Computed values

[PBEsol] hydroxylated (101) face of α-cristobalite SiO2 with 4.9 OH nm⁻² present as single silanols, band of the bend of OH bonded to Hf and Si (the lower in wavenumber of 2 such; one mode per cell) at the reacting site before the step Hf-O-H* + TiCl4 → Hf-O-TiCl3* + HCl (earlier: HfCl4 binds at O-H and loses Cl as HCl, then H2O replaces the grafted group's Cl with OH, releasing HCl (three times)), 1.6 nm² cell (remark: not checked against measurements; less sure, as it couples to atoms that were held): surface-normal component of the infrared intensity per cell = 21 km/mol
[PBEsol] a-InGaZnO4 surface at a coverage of 6.9 OH/nm², band of the O-H stretch of weakly hydrogen-bonded OH bonded to Ga (one mode per cell) at the reacting site after the step O-HfCl3* + H2O → O-HfCl2(OH)* + HCl (earlier: HfCl4 binds at O-H and loses Cl as HCl), 1.2 nm² cell (remark: not checked against measurements; one small patch, and a learned potential made the glass; other bonds also changed, which the equation doesn't show; the product may have lower forms): surface-normal component of the infrared intensity per cell = 29 km/mol
[r²SCAN+rVV10] β-Si3N4(0001) surface terminated with 6.0 NH2 and 6.0 NH per nm², band of the N-C stretch of CH3 bonded to N (mixed with the N-C stretch of CH2 bonded to C and N; C-C stretch of CH3 bonded to C; one mode per cell) at the reacting site after the step N-Hf(NH2)(NEtMe)2* + NH3 → N-Hf(NH2)2(NEtMe)* + HNEtMe (earlier: Hf(NEtMe)4 binds at N-H and loses NEtMe as HNEtMe, then NH3 replaces the grafted group's NEtMe with NH2, releasing HNEtMe), 1.5 nm² cell (remark: not checked against measurements; the product may have lower forms): surface-normal component of the infrared intensity per cell = 1.6 km/mol
[PBEsol] bare Ru(0001), band of the scissor of CH2 bonded to O and Ru (one mode per cell) at the reacting site after the step OMe* → H2C=O* + H* (earlier: OMe is adsorbed alone), 1.0 nm² cell (remark: not checked against measurements; the product may have lower forms): surface-normal component of the infrared intensity per cell = 2.3 km/mol
[PBEsol] fully OH-passivated Si(111) (one group on each first-layer atom), band of the rock of CH3 bonded to Si (the highest in wavenumber of 3 such; 3 modes per cell) at the reacting site after the step O-H* + SiMe3(NMe2) → O-SiMe3* + HNMe2, 1.2 nm² cell (remark: not checked against measurements; an idealized termination; the product may have lower forms): surface-normal component of the infrared intensity per cell = 69 km/mol